formula; space group; case; functional; remark; result
Ca2NiCuH6; No. 225; -; DFT (r2SCAN); -; magnetization M 0.0 μ_B/atom
Ca8MgNiPtCd; No. 44; wavelength: 633, thickness: 10; DFT (r2SCAN); -; "b* (yellowness/blueness) 5; C* value in CIELAB colour space 6; fraction of incident solar radiation absorbed by a flat surface 33 %; visible light transmittance of a film 10 nm thick 43 %; width of the spectral range with hyperbolic behavior 0.00 eV; reflectance contrast between polarisations at 633 nm 1 points"
As3Se4; No. 12; -; r2SCAN+rVV10; -; formation enthalpy 0.0 eV per atom
Ga3N2O2F11; No. 15; -; r2SCAN+rVV10; -; bulk elastic modulus 37 GPa
ZrTiS6; Pm; -; hybrid DFT (HSE06); -; computed band gap 1.5 eV
ZnSb2; Pna21; -; AMSET without the carriers' screening of phonons (r2SCAN's bands fitted to HSE06's, with spin-orbit coupling); -; "n-type Seebeck coefficient S (10¹⁹ cm⁻³, 600 K, AMSET) -382 μV/K; electron POP scattering rate at 600 K (undoped crystal) 13.5 per ps"
ZrSe2S; No. 11; carriers: both; HSE06 with spin-orbit coupling where it matters, averaged at 300 K; -; HSE06 mean hole effective mass m_h* 1.66 m0
LiCu2VS4; No. 16; temperature: 300; DFT (r2SCAN); -; κ_L,c(300 K) from DFT (r2SCAN) + phonon BTE 8.67 W/(m·K)
Zn2BeFeSi2O8; No. 146; -; r2SCAN+U; the magnetic order is undecided; "largest atomic magnetic moment 3.37 μ_B; saturation magnetic polarisation J_s 0.10 T; lowest energy among non-FM spin configurations, referenced to FM 0.0 meV per magnetic atom"
Ba2Fe4OS5; No. 26; gap: HSE06, wavelength: 193, period: 100, width: 30, height: 150; Meep, on r2SCAN with the gap of HSE06; -; "WGP extinction ratio at 193 nm 47.7 dB; wire grid polarizer transmission (193 nm) 27 %"
GdBiFe2O6; No. 6; -; DFT (r2SCAN); -; "largest atomic magnetic moment 6.87 μ_B; saturation magnetic polarisation J_s 0.00 T; lowest energy among non-FM spin configurations, referenced to FM -107 meV per magnetic atom"
AgScTe2; No. 164; -; Meep, on r2SCAN+rVV10 with the gap of HSE06; -; "WGP extinction ratio at 365 nm 27.7 dB; wire grid polarizer transmission (365 nm) 66 %"
YAlS3; No. 62; -; Meep, on r2SCAN+rVV10 with the gap of HSE06; -; flat-lens zone efficiency at λ = 532 nm 72 %
ordered BSe0.5S0.5; No. 164; -; r2SCAN+D4; -; cell volume per atom 15 A^3/atom
MoTc2C2; P-6m2; -; DFT (r2SCAN); -; formation enthalpy -0.1 eV per atom
Co5Pt4; No. 139; -; DFT (r2SCAN); -; "shear elastic modulus 89 GPa; modulus of elasticity 236 GPa"